Relaxed structures from a DFT study of Ga on Si's site at the perfect screw dislocation in Si (Fd-3m)

They can include metastable forms and reference structures, such as a clean host or a free molecule. Learned potentials proposed many of the starting structures, and made any amorphous part.

The defect in the dipole's cell (GaSi575, net moment 1 μB), relaxed in r2SCAN:
576
Lattice="20.3435 -18.8596 1.9249 19.8426 18.8596 -1.9245 0 0 15.3992" pbc="T T T"
Si 28.893 9.812 -0.951
Si 13.283 8.967 -0.69
Si 26.657 9.072 -0.729
Si 13.278 6.611 -0.625
Si 15.502 9.775 -0.553
Si 24.411 13.01 -0.573
Si 17.762 5.879 -0.459
Si 24.439 5.927 -0.526
Si 19.972 9.042 -0.492
Si 22.194 9.847 -0.533
Si 15.501 12.134 -0.522
Si 22.187 12.205 -0.484
Si 19.981 6.685 -0.448
Si 17.72 12.937 -0.446
Si 17.791 3.524 -0.318
Si 17.698 15.293 -0.317
Si 19.91 16.108 -0.294
Si 13.57 -0.452 0.049
Si 15.734 0.365 -0.028
Si 39.057 0.389 0.006
Si 19.848 18.46 -0.048
Si 5.594 0.442 0.08
Si 28.791 0.527 0.288
Si 24.644 -3.504 0.397
Si 13.504 -2.812 0.36
Si 5.486 2.786 0.358
Si 34.538 3.48 0.379
Si 26.864 -2.697 0.538
Si 11.319 -3.703 0.644
Ga 32.303 2.635 0.582
Si 7.717 3.509 0.607
Si 11.307 -6.022 0.72
Si 7.71 5.883 0.703
Si 29.142 -6.671 0.839
Si 30.02 6.659 0.858
Si 30.024 9.02 0.925
Si 9.056 -6.688 1.046
Si 9.925 9.016 0.971
Si 9.925 6.652 1.05
Si 31.357 -5.901 1.184
Si 27.766 5.999 1.179
Si 12.16 9.761 1.191
Si 25.547 9.85 1.243
Si 31.347 -3.525 1.274
Si 12.204 2.678 1.35
Si 27.756 3.68 1.253
Si 14.409 5.846 1.346
Si 25.545 12.214 1.302
Si 6.762 -2.664 1.379
Si 16.631 6.647 1.44
Si 23.324 6.709 1.409
Si 16.624 9.005 1.389
Si 23.318 9.066 1.375
Si 18.845 9.809 1.432
Si 14.377 12.916 1.389
Si 4.543 -3.486 1.5
Si 33.577 -2.792 1.523
Si 25.568 2.795 1.533
Si 14.424 3.487 1.493
Si 21.104 5.906 1.484
Si 18.836 12.165 1.474
Si 21.055 12.97 1.464
Si 10.285 -0.55 1.602
Si 18.915 2.737 1.64
Si 21.127 3.549 1.618
Si 21.027 15.324 1.603
Si 33.458 -0.439 1.787
Si 25.501 0.436 1.842
Si 23.336 -0.38 1.919
Si 2.195 0.418 1.905
Si 12.404 0.354 1.883
Si 18.988 0.387 1.905
Si 35.686 0.372 1.896
Si 16.782 -0.43 1.955
Si 6.675 -0.339 2.027
Si 19.156 -16.118 2.178
Si 21.367 -15.305 2.2
Si 21.28 -3.536 2.21
Si 16.832 -2.783 2.187
Si 21.347 -12.949 2.333
Si 19.091 -6.694 2.339
Si 14.62 -3.589 2.29
Si 23.49 -2.721 2.257
Si 35.664 2.718 2.258
Si 4.361 3.576 2.284
Si 16.887 -12.206 2.374
Si 23.565 -12.147 2.408
Si 16.883 -9.852 2.426
Si 23.565 -9.789 2.441
Si 19.102 -9.048 2.382
Si 14.632 -5.945 2.421
Si 21.309 -5.889 2.35
Si 14.677 -13.026 2.471
Si 25.789 -6.627 2.515
Si 10.154 -2.774 2.511
Si 12.415 -9.095 2.625
Si 25.785 -8.983 2.578
Si 12.417 -6.745 2.631
Si 28.038 -3.494 2.583
Si 31.111 3.496 2.586
Si 28.026 -5.862 2.702
Si 8.813 2.868 2.654
Si 31.14 5.849 2.73
Si 28.8 0.571 2.813
Si 8.709 0.562 2.93
Si 28.894 9.826 2.904
Si 7.935 -5.867 3.037
Si 11.058 5.849 3.043
Si 32.506 -6.747 3.106
Si 28.889 2.876 3.118
Si 26.663 9.073 3.148
Si 7.946 -3.498 3.154
Si 30.246 -2.767 3.221
Si 11.061 3.483 3.183
Si 13.283 6.635 3.231
Si 26.663 6.716 3.163
Si 13.276 8.998 3.166
Si 24.439 5.932 3.332
Si 15.502 9.783 3.297
Si 22.192 9.839 3.314
Si 15.495 12.141 3.327
Si 24.409 12.999 3.266
Si 34.708 -3.584 3.44
Si 17.757 5.871 3.388
Si 19.976 6.679 3.398
Si 19.97 9.036 3.355
Si 22.186 12.197 3.363
Si 17.714 12.945 3.404
Si 36.92 -2.778 3.545
Si 3.393 -2.717 3.482
Si 15.564 2.699 3.475
Si 17.78 3.514 3.526
Si 24.456 3.578 3.458
Si 17.69 15.303 3.536
Si 22.245 2.769 3.565
Si 19.903 16.111 3.561
Si 26.769 -0.338 3.716
Si 3.24 -0.377 3.819
Si 36.868 -0.422 3.772
Si 15.606 0.356 3.83
Si 22.292 0.419 3.832
Si 32.49 0.371 3.846
Si 39.077 0.389 3.83
Si 19.829 18.461 3.826
Si 13.38 -0.459 3.93
Si 20.102 -0.4 3.859
Si 5.405 0.437 3.898
Si 22.494 -16.092 4.099
Si 18.037 -15.343 4.143
Si 17.952 -3.567 4.127
Si 20.163 -2.752 4.106
Si 30.377 -0.544 4.134
Si 24.636 -3.486 4.243
Si 13.49 -2.804 4.208
Si 5.472 2.795 4.209
Si 34.507 3.488 4.241
Si 18.009 -12.985 4.277
Si 24.687 -12.93 4.335
Si 20.228 -12.177 4.268
Si 20.223 -9.819 4.309
Si 15.755 -6.726 4.334
Si 22.439 -6.656 4.3
Si 17.973 -5.922 4.258
Si 13.533 -12.249 4.435
Si 15.757 -9.083 4.366
Si 22.444 -9.015 4.351
Si 24.661 -5.848 4.395
Si 26.855 -2.664 4.361
Si 32.279 2.692 4.405
Si 26.91 -12.15 4.506
Si 13.539 -9.894 4.504
Si 26.91 -9.795 4.519
Si 11.258 -3.527 4.458
Si 7.657 3.685 4.494
Si 11.266 -5.903 4.555
Si 7.669 6.004 4.569
Si 29.146 -6.685 4.692
Si 30.014 6.668 4.705
Si 29.139 -9.043 4.766
Si 9.928 9.025 4.822
Si 30.016 9.025 4.778
Si 9.051 -6.67 4.903
Si 9.921 6.667 4.895
Si 31.398 -6.02 5.016
Si 27.8 5.89 5.046
Si 31.409 -3.7 5.088
Si 27.792 3.515 5.147
Si 12.157 9.777 5.067
Si 25.532 9.873 5.091
Si 6.772 -2.696 5.199
Si 12.214 2.649 5.227
Si 14.409 5.833 5.193
Si 16.626 9.001 5.236
Si 23.312 9.068 5.226
Si 25.531 12.226 5.156
Si 14.379 12.916 5.249
Si 4.551 -3.503 5.337
Si 14.433 3.47 5.346
Si 21.096 5.909 5.334
Si 16.631 6.642 5.289
Si 23.315 6.711 5.26
Si 18.848 9.808 5.279
Si 18.841 12.167 5.318
Si 21.062 12.973 5.311
Si 33.594 -2.808 5.371
Si 25.568 2.789 5.393
Si 21.038 15.33 5.447
Si 8.69 0.531 5.451
Si 18.907 2.739 5.485
Si 21.118 3.554 5.465
Si 6.571 -0.372 5.731
Si 33.657 -0.447 5.679
Si 18.968 0.387 5.731
Si 25.687 0.444 5.661
Si 16.779 -0.433 5.758
Si 23.462 -0.372 5.761
Si 2.194 0.416 5.803
Si 35.823 0.365 5.759
Si 12.301 0.323 5.877
Si 19.172 -16.121 6.027
Si 21.382 -15.312 6.049
Si 16.825 -2.783 6.027
Si 14.614 -3.593 6.135
Si 21.289 -3.529 6.064
Si 23.505 -2.714 6.115
Si 35.669 2.706 6.1
Si 4.36 3.575 6.141
Si 21.354 -12.956 6.181
Si 16.881 -12.212 6.225
Si 19.099 -9.049 6.234
Si 19.093 -6.692 6.193
Si 21.313 -5.885 6.202
Si 14.659 -13.015 6.327
Si 23.573 -12.153 6.258
Si 16.878 -9.854 6.277
Si 23.566 -9.797 6.29
Si 14.631 -5.948 6.262
Si 12.407 -9.09 6.447
Si 25.792 -9.015 6.422
Si 12.409 -6.733 6.433
Si 25.786 -6.652 6.358
Si 28.007 -3.5 6.404
Si 8.822 2.754 6.36
Si 31.122 3.482 6.446
Si 28.01 -5.867 6.545
Si 10.164 -2.884 6.504
Si 31.132 5.851 6.566
Si 30.357 -0.577 6.655
Si 10.267 -0.578 6.78
Si 28.889 9.821 6.754
Si 7.918 -5.863 6.896
Si 30.255 -2.884 6.929
Si 11.042 5.845 6.885
Si 32.501 -6.727 7.003
Si 7.916 -3.497 7.033
Si 11.03 3.477 7.004
Si 26.652 6.729 6.968
Si 13.283 8.965 7.008
Si 26.655 9.077 6.973
Si 28.912 2.759 7.085
Si 13.279 6.61 7.074
Si 15.503 9.772 7.145
Si 24.412 13.01 7.127
Si 17.763 5.879 7.24
Si 24.437 5.929 7.175
Si 19.972 9.043 7.207
Si 22.194 9.847 7.167
Si 15.503 12.129 7.175
Si 22.187 12.205 7.216
Si 34.706 -3.588 7.297
Si 3.414 -2.72 7.323
Si 15.581 2.707 7.334
Si 24.443 3.574 7.308
Si 19.981 6.686 7.252
Si 17.72 12.936 7.252
Si 36.916 -2.78 7.407
Si 22.233 2.768 7.408
Si 17.791 3.524 7.381
Si 17.699 15.292 7.383
Si 19.911 16.106 7.405
Si 32.393 0.324 7.556
Si 22.287 0.415 7.637
Si 13.57 -0.451 7.749
Si 3.37 -0.376 7.677
Si 20.081 -0.401 7.686
Si 26.663 -0.371 7.708
Si 36.868 -0.429 7.676
Si 15.735 0.365 7.672
Si 39.058 0.388 7.704
Si 19.849 18.458 7.651
Si 5.595 0.441 7.779
Si 22.492 -16.09 7.962
Si 18.038 -15.337 7.979
Si 17.942 -3.563 7.973
Si 20.154 -2.752 7.951
Si 28.782 0.533 7.987
Si 18.013 -12.983 8.124
Si 20.231 -12.178 8.113
Si 22.437 -6.662 8.149
Si 17.965 -5.92 8.107
Si 24.644 -3.504 8.096
Si 13.504 -2.811 8.06
Si 5.489 2.786 8.057
Si 34.523 3.469 8.087
Si 24.689 -12.929 8.195
Si 20.223 -9.822 8.157
Si 15.751 -9.082 8.217
Si 22.444 -9.019 8.199
Si 15.746 -6.724 8.184
Si 24.66 -5.863 8.242
Si 26.864 -2.696 8.238
Si 32.305 2.646 8.219
Si 13.523 -12.231 8.29
Si 11.319 -3.702 8.344
Si 7.719 3.508 8.307
Si 26.904 -12.129 8.405
Si 13.524 -9.867 8.352
Si 26.907 -9.779 8.397
Si 11.307 -6.021 8.419
Si 7.71 5.883 8.403
Si 29.142 -6.672 8.537
Si 29.143 -9.036 8.617
Si 30.015 6.669 8.556
Si 30.022 9.029 8.628
Si 9.054 -6.682 8.749
Si 9.925 6.651 8.749
Si 9.924 9.015 8.67
Si 31.357 -5.903 8.881
Si 27.763 6.003 8.88
Si 12.16 9.759 8.89
Si 25.546 9.852 8.945
Si 31.35 -3.529 8.975
Si 12.204 2.679 9.05
Si 27.751 3.684 8.954
Si 14.409 5.846 9.046
Si 25.544 12.216 9.003
Si 6.763 -2.664 9.078
Si 16.631 6.647 9.14
Si 23.324 6.71 9.111
Si 16.624 9.004 9.089
Si 23.317 9.067 9.076
Si 18.845 9.809 9.132
Si 14.379 12.908 9.086
Si 4.543 -3.486 9.2
Si 33.581 -2.803 9.223
Si 25.565 2.794 9.236
Si 14.424 3.487 9.193
Si 21.104 5.906 9.185
Si 18.836 12.165 9.173
Si 21.055 12.97 9.164
Si 10.285 -0.549 9.302
Si 18.913 2.738 9.34
Si 21.124 3.55 9.32
Si 21.027 15.324 9.303
Si 33.47 -0.458 9.505
Si 25.499 0.435 9.543
Si 23.335 -0.381 9.619
Si 2.197 0.417 9.603
Si 12.404 0.354 9.583
Si 18.988 0.387 9.605
Si 35.695 0.359 9.605
Si 16.782 -0.43 9.655
Si 6.675 -0.339 9.726
Si 19.155 -16.12 9.877
Si 21.367 -15.305 9.899
Si 21.278 -3.539 9.909
Si 16.832 -2.783 9.886
Si 21.346 -12.95 10.032
Si 19.088 -6.699 10.039
Si 21.306 -5.893 10.049
Si 14.62 -3.588 9.99
Si 23.488 -2.723 9.956
Si 35.653 2.703 9.966
Si 4.362 3.575 9.982
Si 16.88 -12.221 10.073
Si 23.565 -12.147 10.108
Si 16.875 -9.862 10.125
Si 23.564 -9.79 10.14
Si 19.096 -9.056 10.081
Si 14.632 -5.944 10.121
Si 14.657 -13.027 10.166
Si 25.788 -6.629 10.214
Si 10.154 -2.773 10.211
Si 12.415 -9.092 10.325
Si 25.784 -8.984 10.278
Si 12.418 -6.743 10.331
Si 28.036 -3.499 10.281
Si 31.154 3.474 10.255
Si 28.025 -5.866 10.401
Si 8.813 2.868 10.354
Si 31.154 5.84 10.407
Si 28.801 0.556 10.508
Si 8.71 0.562 10.63
Si 28.894 9.828 10.606
Si 7.934 -5.864 10.739
Si 11.058 5.85 10.743
Si 32.506 -6.751 10.804
Si 28.907 2.862 10.793
Si 26.664 9.074 10.85
Si 7.946 -3.496 10.856
Si 30.244 -2.778 10.919
Si 11.061 3.483 10.883
Si 13.283 6.635 10.931
Si 26.666 6.717 10.866
Si 13.276 8.998 10.866
Si 24.441 5.933 11.034
Si 15.502 9.782 10.998
Si 22.191 9.84 11.015
Si 15.495 12.14 11.028
Si 24.408 13 10.966
Si 34.712 -3.598 11.137
Si 17.756 5.871 11.088
Si 19.976 6.679 11.099
Si 19.969 9.036 11.055
Si 22.185 12.197 11.063
Si 17.714 12.943 11.105
Si 36.922 -2.783 11.246
Si 3.393 -2.717 11.181
Si 15.563 2.7 11.175
Si 17.779 3.514 11.227
Si 24.455 3.578 11.159
Si 17.69 15.3 11.237
Si 22.244 2.769 11.265
Si 19.902 16.11 11.261
Si 26.767 -0.343 11.415
Si 3.24 -0.377 11.519
Si 36.872 -0.429 11.481
Si 15.606 0.357 11.53
Si 22.292 0.418 11.533
Si 39.08 0.386 11.53
Si 19.829 18.46 11.527
Si 13.38 -0.458 11.63
Si 20.102 -0.4 11.559
Si 32.492 0.348 11.552
Si 5.405 0.437 11.598
Si 22.497 -16.093 11.796
Si 18.029 -15.346 11.837
Si 17.952 -3.568 11.826
Si 20.163 -2.752 11.805
Si 30.374 -0.56 11.834
Si 24.634 -3.488 11.942
Si 13.49 -2.803 11.908
Si 5.472 2.795 11.908
Si 18.005 -12.989 11.978
Si 24.687 -12.931 12.034
Si 20.226 -12.18 11.967
Si 20.22 -9.822 12.009
Si 15.756 -6.727 12.033
Si 22.436 -6.658 11.999
Si 17.973 -5.923 11.958
Si 34.516 3.481 11.954
Si 13.539 -12.246 12.138
Si 15.757 -9.084 12.066
Si 22.442 -9.017 12.051
Si 24.659 -5.851 12.095
Si 26.853 -2.67 12.06
Si 32.292 2.672 12.095
Si 26.91 -12.151 12.206
Si 13.539 -9.892 12.204
Si 26.909 -9.797 12.219
Si 11.259 -3.527 12.158
Si 7.657 3.685 12.194
Si 11.267 -5.902 12.256
Si 7.669 6.004 12.269
Si 29.144 -6.689 12.392
Si 30.025 6.649 12.398
Si 29.138 -9.046 12.465
Si 9.928 9.025 12.522
Si 30.022 9.013 12.47
Si 9.051 -6.668 12.605
Si 9.921 6.667 12.595
Si 31.397 -6.027 12.714
Si 27.809 5.881 12.744
Si 31.408 -3.708 12.787
Si 27.814 3.507 12.838
Si 12.157 9.777 12.768
Si 25.532 9.873 12.792
Si 6.772 -2.696 12.899
Si 12.214 2.649 12.927
Si 14.408 5.833 12.894
Si 16.625 9.002 12.937
Si 23.312 9.068 12.926
Si 25.531 12.226 12.856
Si 14.378 12.917 12.95
Si 4.55 -3.502 13.037
Si 14.433 3.47 13.047
Si 21.097 5.909 13.033
Si 16.63 6.642 12.99
Si 23.315 6.711 12.96
Si 18.847 9.808 12.98
Si 18.84 12.166 13.02
Si 21.061 12.974 13.011
Si 33.597 -2.823 13.061
Si 25.578 2.786 13.085
Si 21.037 15.331 13.148
Si 8.69 0.531 13.151
Si 18.907 2.739 13.185
Si 21.118 3.554 13.165
Si 33.66 -0.471 13.383
Si 6.571 -0.372 13.432
Si 18.968 0.387 13.431
Si 25.69 0.442 13.362
Si 16.779 -0.433 13.458
Si 23.464 -0.372 13.461
Si 2.194 0.416 13.503
Si 35.82 0.365 13.46
Si 12.301 0.323 13.577
Si 19.172 -16.124 13.72
Si 21.381 -15.314 13.742
Si 16.825 -2.783 13.726
Si 14.615 -3.594 13.834
Si 21.29 -3.528 13.764
Si 23.506 -2.715 13.815
Si 35.685 2.708 13.812
Si 4.357 3.574 13.839
Si 21.353 -12.958 13.88
Si 16.881 -12.213 13.927
Si 19.099 -9.049 13.934
Si 19.093 -6.693 13.892
Si 21.313 -5.885 13.902
Si 14.66 -13.021 14.03
Si 23.571 -12.156 13.957
Si 16.878 -9.856 13.978
Si 23.563 -9.8 13.989
Si 14.632 -5.948 13.961
Si 12.409 -9.092 14.148
Si 25.789 -9.02 14.121
Si 12.41 -6.734 14.134
Si 25.78 -6.66 14.058
Si 27.997 -3.516 14.103
Si 8.821 2.754 14.061
Si 31.112 3.463 14.106
Si 28.003 -5.878 14.244
Si 10.164 -2.884 14.204
Si 31.14 5.825 14.267
Si 30.349 -0.611 14.351
Si 10.266 -0.578 14.48
Si 7.918 -5.863 14.596
Si 30.239 -2.908 14.625
Si 11.041 5.846 14.586
Si 32.5 -6.727 14.704
Si 7.916 -3.497 14.734
Si 11.029 3.478 14.705
Si 26.656 6.723 14.666
Si 28.922 2.75 14.783
Si 34.704 -3.586 14.998
Si 3.413 -2.719 15.023
Si 15.581 2.707 15.033
Si 24.451 3.573 15.003
Si 36.915 -2.779 15.107
Si 22.238 2.768 15.105
Si 32.374 0.3 15.209
Si 22.289 0.415 15.336
Si 3.37 -0.375 15.377
Si 20.082 -0.401 15.385
Si 26.669 -0.371 15.409
Si 36.866 -0.429 15.375
Si 22.488 -16.09 15.66
Si 18.047 -15.338 15.673
Si 17.943 -3.563 15.673
Si 20.155 -2.751 15.651
Si 18.014 -12.984 15.825
Si 20.231 -12.177 15.812
Si 22.437 -6.662 15.849
Si 17.966 -5.919 15.807
Si 24.688 -12.93 15.894
Si 20.224 -9.821 15.857
Si 15.752 -9.082 15.917
Si 22.444 -9.018 15.898
Si 15.747 -6.725 15.884
Si 24.659 -5.863 15.942
Si 13.526 -12.24 15.995
Si 26.904 -12.13 16.105
Si 13.526 -9.873 16.053
Si 26.907 -9.779 16.097
Si 29.143 -9.035 16.318
